r2SCAN run on monoclinic Pt₃Hf₂CdMg in Pm finished: mean distance from Mg to its 11 nearest neighbours = 2.951 Å, mean distance from Cd to its 11 nearest neighbours = 2.984 Å